Simulation summary

r2SCAN run on CoPt₉Pd₂ in P4/mmm, Ru_Co center, site fraction 1/4 (remark: not the ground state) finished: density of states within about 0.4 eV of the Fermi level = 1.229 states/eV per atom, spin polarisation near the Fermi level = -5.40 %, largest spin moment on one atom = 2.335 μB
PBEsol run on RbSe in P31m, Bi_Se center (site 2 of 2), site fraction 1/18 finished: net spin moment of the cell = 0.999 μB, largest spin moment on one atom = 0.297 μB
DD-RSH-CAM run on Li₂Ba₂SbBi in P-6m2 finished: calculated widest gap near the Fermi level = 1.212 eV, calculated gap between filled and empty levels = 1.212 eV
r2SCAN run on TaNi in P6₃/mmc finished: lattice constant a = 4.943 Å, lattice constant c = 7.972 Å
HSE06 run on Sr₂La₂O₅ in Cmce, Ba_La center, site fraction 1/8 (remark: doubtful: a hybrid seldom loses a moment, so this one has probably kept a false state from its start) finished: calculated widest gap near the Fermi level = 4.879 eV, calculated gap between filled and empty levels = 0.000 eV, net spin moment of the cell = 0.000 μB, largest spin moment on one atom = 0.001 μB
r2SCAN-L run on InSb-IV in Cmcm, P substituting for Sb (6-fold site), 1 in 12 (remark: doubtful: it includes the strain energy of another functional's geometry) finished: substitution energy = 0.23 eV
r2SCAN run on (110)-oriented Ti₄CN₃ surface in P2/c, d_slab = 7.6 Å finished: surface energy = 2.29 J/m2
r2SCAN run on MnCo₅Ni₄ in Pmmm (remark: doubtful) finished: highest zone-centre vibration of the computed cell = 281.2 cm⁻¹
r2SCAN run on CsRbAg₂HfSe₄ in P2, neutral V_Rb center, 36 atoms per supercell finished: mean outward shift of the defect site's first shell of neighbours = -0.025 Å, largest shift of a host atom = 0.217 Å
HSE06 run on RbAgHgSe₂ in I-4m2 finished: shear modulus (Hill average) = 9.58 GPa, Young's modulus (Hill average) = 25.36 GPa, elastic constant C11 = 56.48 GPa, elastic constant C12 = 8.98 GPa, elastic constant C13 = 13.38 GPa, elastic constant C33 = 34.85 GPa
optB88-vdW run on TaW3S7Te in P3m1, neutral S interstitial, 36-atom cell, from the pure elements (remark: doubtful: it includes the strain energy of another functional's geometry) finished: formation energy = -0.09 eV
HSE06 run on Ba₂TiRuO₆ in P4/mmm, neutral Ti_Ru center, 40 atoms per supercell, pure elements as reference (remark: doubtful: it includes the strain energy of another functional's geometry) finished: formation energy = -7.84 eV
PET-MAD-S 1.6 (machine-learned potential) run on (110)-oriented Zr₃Ag₅ surface in P4/mmm, d_slab = 4.7 Å finished: surface energy = 1.24 J/m2
PBEsol run on VAu3 in P4/nmm, (100) surface, 7.8 Å film finished: work function = 4.78 eV
HSE06 run on delafossite ScCuO2 in R-3m, Rh substituting for Sc, 1 in 7 finished: substitution energy = 7.08 eV
r2SCAN run on Sc₉SbGe₆ in P-6, near configuration finished: shortest distance between the two Sb atoms = 3.161 Å
r2SCAN+rVV10 run on Ta2MoN3 in P-6m2, (11-20) surface, 5.8 Å film finished: density of states within about 0.2 eV of the Fermi level = 0.602 states/eV per atom
r2SCAN run on BaPtAuBiSb in P2₁/m finished: mean distance from Bi to its 5 nearest neighbours = 2.895 Å
WC run on W₃Mo₂ in R-3m finished: calculated band gap = 0.00 eV
HSE06 run on InS, Ga substituting for In in a sheet, 1 in 18 (remark: doubtful: it includes the strain energy of another functional's geometry) finished: substitution energy = -0.13 eV
r2SCAN+SOC run on RhCu₅ in Cmmm, neutral V_Rh center, 36-atom supercell, Cu-rich conditions (remark: doubtful: it includes the strain energy of another functional's geometry) finished: formation energy = 1.18 eV
N12 run on Ti₂AlC MAX phase in P6₃/mmc finished: density of states within about 0.4 eV of the Fermi level = 0.402 states/eV per atom
rVV10 run on V₃S₂ in I4/mmm finished: formation energy = -0.76 eV/atom
r2SCAN run on φ-Mn₃Al₁₀, Ga_Al center (13-fold site), site fraction 1/20 finished: lattice constant a = 7.501 Å, lattice constant c = 7.847 Å, mean distance from the doped site to its 13 nearest neighbours = 2.836 Å, change in volume per atom = 0.046 %
r2SCAN run on Ti6Ir7Al16 in Fm-3m (remark: doubtful) finished: density of states within about 0.4 eV of the Fermi level = 0.497 states/eV per atom
AM05 run on PbGeTeO₆ in P312, S_Te center, site fraction 1/6 (remark: doubtful: it includes the strain energy of another functional's geometry) finished: substitution energy = 1.28 eV
SG4 run on NbMoS₂Se₂ in Pmm2, neutral Oᵢ center, 24 atoms per supercell finished: density of states within about 0.4 eV of the Fermi level = 0.459 states/eV per atom
SevenNet-l3i5 (machine-learned potential) run on Zr₄CuSe₄S₄ in F-43m finished: lowest optical phonon at the zone centre (negative if imaginary) = 52.40 cm⁻¹
HSE06 run on Ni5Ga2Sb in I4/mmm, (100) surface, 9.3 Å film finished: calculated band gap = 0.00 eV
HSE06 run on Cs2RuF2IBr3 in Fmm2 finished: volume = 36.0 Å³/atom
r2SCAN run on VFe₄Al₃ in P4/mmm, Pt_Fe center (14-fold site), site fraction 1/16 (remark: doubtful) finished: density of states within about 0.4 eV of the Fermi level = 0.610 states/eV per atom, spin polarisation near the Fermi level = -42.21 %, net spin moment of the cell = 5.11 μB, largest spin moment on one atom = 1.992 μB
PBEsol+SOC run on NiCu₃Al₂ in P3m1, Si_Al center (site 3 of 4), 25% Si-doped (remark: doubtful: the cells may be in different spin or electronic states, so their differences needn't come from the stated change) finished: density of states within about 0.4 eV of the Fermi level = 0.529 states/eV per atom, net spin moment of the cell = 0.305 μB